Simulation summary

## MgLaYAg (P4mm)
r2SCAN results
cell parameter a: 3.802 angstrom
c lattice constant: 7.570 angstrom
D_calc: 5.463 g/cm3
mean nearest-neighbour distance: 3.219 angstrom
min. internuclear distance: 3.125 angstrom

## AuIn2 (Fm-3m), Ti substituting for Au, 1 in 8
r²SCAN+SOC results
near-Fermi-level density of states (DOS, window half-width ≈ 0.4 eV): 0.409 states/eV per atom

## In5GaSb6 (C2)
HISS+SOC results
calculated Eg (direct): 0.311 eV
hole eff. mass (directional harmonic avg.): 0.042 m_e

## CdCaBaSb2 (Cmc2_1), neutral Sb_{Cd} defect, 30-atom cell
PBEsol results
remark: doubtful: the moment doesn't fit the electron count, so bands are partly filled on this k-mesh
total spin magnetic moment of the cell: 0.619 Bohr magnetons
maximum local spin moment: 0.097 Bohr magnetons

## TiWMoAl (F-43m), neutral Al vacancy, 32-atom cell, from the pure elements
PET-OMat-S (machine-learned potential) results
formation energy E_f: 2.19 eV

## AlGa2AsTe2S (Cm)
LC-ωPBE results
remark: doubtful: it includes the strain energy of another functional's geometry
excess enthalpy over a mechanical mixture of Cm Ga2AlAsTe3 and Cm Ga2AlAsS3: -8.985 meV per atom

## cadmium(II) iodide (CdI2) (P-3m1), 2D form, 4 layers
mBEEF results
electron affinity (EA): 4.01 eV

## BaCu2HfSe4 (I222), (001) surface, 12.7 Å film
HISS results
calculated VBM–CBM gap: 3.03 eV

## In3Al2P5 (C2/m), Cd substituting for Al, 1 in 6
optB86b-vdW results
remark: doubtful: it includes the strain energy of another functional's geometry
substitutional energy: 1.10 eV

## LiScPdGe (F-43m), (110) surface, 4.4 Å film
PET-OMat-S (machine-learned potential) results
γ_surf: 1.09 J/m²

## In8Zr5Hf (Cmmm)
WC results
near-Fermi-level density of states (DOS, window half-width ≈ 0.4 eV): 0.700 states/eV per atom

## BiAuBaSe3 (P2_1/m)
SCAN+rVV10 results
remark: doubtful: the cell's symmetry or starting geometry may have kept it from a lower structure
calculated VBM–CBM gap: 0.76 eV